When the reaction Rh(C2H4)2(acac)* → Rh(C2H4)2* + acac* on Rh(111) precovered with 10.2 H per nm² (1.57 nm² cell, acac: acetylacetonate) is calculated with harmonic transition-state theory on rev-vdW-DF2 (remark: this method missed its lab check on clean surfaces' barriers; may be too fast, as any rise to the separated fragments isn't counted), the log10 of the forward rate constant in s⁻¹ at 200 °C is 8.7, the log10 of the forward rate constant in s⁻¹ at 300 °C is 9.5 and the log10 of the forward rate constant in s⁻¹ at 400 °C is 10.2.
When the reaction Ru(CH2CHCHCH2)(PhEt)* → Ru(CH2CHCHCH2)* + PhEt* on Ru(10-15) precovered with 11.8 H per nm² (1.69 nm² cell, PhEt: ethylbenzene) is calculated with harmonic transition-state theory on optB88-vdW//rev-vdW-DF2 (remark: the same calculation in rev-vdW-DF2 missed its lab check on clean surfaces' barriers; an adsorbate's ring lies on the surface, and has nearly left its metal; may be too fast, as any rise to the separated fragments isn't counted), the log10 of the forward rate constant in s⁻¹ at 200 °C is 11.6, the log10 of the forward rate constant in s⁻¹ at 300 °C is 11.9 and the log10 of the forward rate constant in s⁻¹ at 400 °C is 12.1.
When the reaction Ir(cod)(Cp)* → Ir(Cp)* + cod* on Ir(211) (cod: 1,5-cyclooctadiene) is calculated with harmonic transition-state theory on optB88-vdW//rev-vdW-DF2 (remark: the same calculation in rev-vdW-DF2 missed its lab check on barriers; an adsorbate's ring lies on the surface, and has nearly left its metal; the barrier may be far too high, as the path may not begin at the reactant's lowest pose; only an estimate, as no saddle converged), the log10 of the forward rate constant in s⁻¹ at 200 °C is -32.6, the log10 of the forward rate constant in s⁻¹ at 300 °C is -24.2 and the log10 of the forward rate constant in s⁻¹ at 400 °C is -18.3.